According to r²SCAN+rVV10, hannayite ((NH4)2Mg3(HPO4)4·8H2O) has a shortest H–O distance of 0.98 Å, a shortest N–H distance of 1.03 Å, a shortest P–O distance of 1.50 Å and a shortest Mg–O distance of 1.98 Å. At the r²SCAN+U level, tetragonal Eu2UF8 (I4/mmm) shows a Fermi-level density of states of 1.34 per eV per atom.